Computed values

r²SCAN+rVV10 run on InSe/α-In2Se3 heterostructure (monolayer on polar monolayer), 1×1 on 1×1 cells, the polar layer strained to fit, as the polar layer's dipole switches from away from InSe to toward it (remark: not checked against measurements) finished: change in energy = 0.71 meV/Å², change in the electrostatic potential step (vacuum above minus below) = 2.643 V, change in the mean electrostatic potential at InSe's atoms relative to the polar layer's = 1.286 V
optB86b-vdW run on HfSe2/In2S3 heterobilayer with polar α-In2Se3-type In2S3, 1×1 on 1×1 cells, the polar layer strained to fit, as the polar layer's dipole switches from away from HfSe2 to toward it (remark: not checked against measurements; rough, as the gap is nearly or fully closed) finished: change in energy = 0.75 meV/Å², change in the valence band offset (HfSe2's edge minus the polar layer's) = -1.429 eV, change in the conduction band offset (HfSe2's edge minus the polar layer's) = -1.310 eV, change in the mean electrostatic potential at HfSe2's atoms relative to the polar layer's = 1.385 V
HSE06-D3(BJ) on r²SCAN+rVV10 geometries run on heterostructure of monolayer GaS on polar monolayer CuInP2S6, √3×√3 on 1×1 cells, rotated by 30°, the polar layer strained to fit, as the polar layer's dipole switches from away from GaS to toward it (remark: not checked against measurements; probably too large, from the D3 term) finished: change in energy = -3.56 meV/Å²
optB86b-vdW run on MoSe2/Ga2Se3 heterobilayer with polar α-In2Se3-type Ga2Se3, 2×2 on √3×√3 cells, rotated by 30°, the polar layer strained to fit, as the polar layer's dipole switches from away from MoSe2 to toward it (remark: not checked against measurements) finished: change in energy = 1.07 meV/Å², change in the electrostatic potential step (vacuum above minus below) = 2.097 V, change in the valence band offset (MoSe2's edge minus the polar layer's) = -1.006 eV, change in the mean electrostatic potential at MoSe2's atoms relative to the polar layer's = 0.992 V
r²SCAN+rVV10 run on monolayer MoS2 on a polar monolayer of α-In2Se3-type Ga2S3, 2×2 on √3×√3 cells, rotated by 30°, the polar layer strained to fit, as the polar layer's dipole switches from away from MoS2 to toward it (remark: not checked against measurements) finished: change in energy = 0.54 meV/Å², change in the electrostatic potential step (vacuum above minus below) = 3.017 V, change in the valence band offset (MoS2's edge minus the polar layer's) = -1.421 eV, change in the conduction band offset (MoS2's edge minus the polar layer's) = -1.476 eV, change in the mean electrostatic potential at MoS2's atoms relative to the polar layer's = 1.482 V
optB86b-vdW run on ZrS2/Ga2Se3 heterobilayer with polar α-In2Se3-type Ga2Se3, 1×1 on 1×1 cells, the polar layer strained to fit, as the polar layer's dipole switches from away from ZrS2 to toward it (remark: not checked against measurements; rough, as the gap is nearly or fully closed) finished: change in energy = -1.19 meV/Å², change in the valence band offset (ZrS2's edge minus the polar layer's) = -0.415 eV, change in the conduction band offset (ZrS2's edge minus the polar layer's) = -0.414 eV, change in the mean electrostatic potential at ZrS2's atoms relative to the polar layer's = 0.441 V
HSE06-D3(BJ) on r²SCAN+rVV10 geometries run on WSe2/Ga2Se3 heterobilayer with polar α-In2Se3-type Ga2Se3, 2×2 on √3×√3 cells, rotated by 30°, the polar layer strained to fit, as the polar layer's dipole switches from away from WSe2 to toward it (remark: not checked against measurements) finished: change in energy = 1.42 meV/Å²
rev-vdW-DF2 run on MoSe2/In2S3 heterobilayer with polar α-In2Se3-type In2S3, 2×2 on √3×√3 cells, rotated by 30°, the polar layer strained to fit, as the polar layer's dipole switches from away from MoSe2 to toward it (remark: not checked against measurements; rough, as the gap is nearly or fully closed) finished: change in energy = 1.13 meV/Å², change in the valence band offset (MoSe2's edge minus the polar layer's) = -1.244 eV, change in the mean electrostatic potential at MoSe2's atoms relative to the polar layer's = 1.223 V
rev-vdW-DF2 run on InSe/Ga2Te3 heterobilayer with polar α-In2Se3-type Ga2Te3, 1×1 on 1×1 cells, the polar layer strained to fit, as the polar layer's dipole switches from away from InSe to toward it (remark: not checked against measurements; rough, as the gap is nearly or fully closed) finished: change in energy = 0.73 meV/Å², change in the electrostatic potential step (vacuum above minus below) = 1.165 V, change in the mean electrostatic potential at InSe's atoms relative to the polar layer's = 0.443 V